First-principles data

Formula	System	Theory	Remark	Mean Se–host bond distance at a fourth-layer site beneath a dimer row [Å]
clean strained-Ge (001) surface (2×1, −3.0% in-plane strain)	neutral Se atom on Ge's site, 1.20 nm² surface cell	r2SCAN+rVV10	includes a rearrangement of the surface	2.59